Simulation summary

## TaSi<sub>3</sub>C<sub>2</sub>Ge<sub>2</sub> (P3m1, no. 156), (11-20) facet, slab thickness = 6.7 Å
r2SCAN results
DOS within ~0.2 eV of E<sub>F</sub>: 0.288 states/eV per atom

## FeRu<sub>3</sub> (P6<sub>3</sub>/mmc, no. 194), (0001) facet, slab thickness = 6.2 Å
PBEsol results
remark: doubtful
surface energy γ: 2.97 J m⁻²